| crystal | symmetry | lab value | theory | pressure dependence ∂νi/∂P of the highest-frequency vibration [cm-1/GPa] | γi of the highest-frequency mode | minimum phonon Gruneisen parameter with a low-frequency cutoff of 50 cm-1 | bulk modulus (K) [GPa] |
|---|---|---|---|---|---|---|---|
| Co3Ir2 | C2/m | - | r2SCAN meta-GGA | 1.7 | 1.54 | -1.2 | 207 |
| BaTb2ZnO5 | Pnma | - | r2SCAN meta-GGA | 5.9 | 1.36 | 0.84 | 139 |
| Cu2In2O5 | Pna21 | - | r2SCAN meta-GGA | 5.2 | 1.18 | -0.9 | 144 |
| cubic boron monoarsenide | F-43m | bulk modulus = 148 GPa (cubic) | r2SCAN meta-GGA | 5.0 | 1.00 | 1.0 | 141 |
| clinopyroxene CaCoSi2O6 | - | - | r²SCAN+U | 5.4 | 0.58 | 0.13 | 114 |
| Tb6FeSb2 | P-62m | - | r²SCAN+rVV10 | 2.3 | 0.71 | 0.4 | 63 |
| La2CoMnO6 | R-3 | - | r²SCAN+U | 5.8 | 1.58 | -0.21 | 174 |
| Zr6C3N2 | C2/m | - | r2SCAN meta-GGA | 2.4 | 0.76 | 0.76 | 204 |
| La2MgNi2 | P4/mbm | - | r2SCAN meta-GGA | 3.5 | 0.93 | 0.7 | 56 |
| chalcopyrite zinc germanium dinitride | - | - | r2SCAN meta-GGA | 5.0 | 1.22 | 0.42 | 188 |
| Ba3Gd2O7 | I4/mmm | - | r2SCAN meta-GGA | 10.4 | 1.96 | 0.11 | 95 |
| αII-oxovanadium(V) phosphate | - | - | r²SCAN+rVV10 | -2.0 | -0.06 | -0.41 | 37 |